1. NaLaPd2 (Fm-3m, no. 225): DFT (r2SCAN) net magnetic moment μ 0.00 Bohr magnetons per atom
2. TiNbC2 (R-3m): DFT (r2SCAN) net magnetic moment μ 0.00 Bohr magnetons per atom
3. LaCoSi (P4/nmm): r²SCAN+rVV10 (remark: the magnetic order is undecided) net magnetic moment μ 0.00 Bohr magnetons per atom
4. Li2MgIr (Fm-3m, no. 225): DFT (r2SCAN) net magnetic moment μ 0.00 Bohr magnetons per atom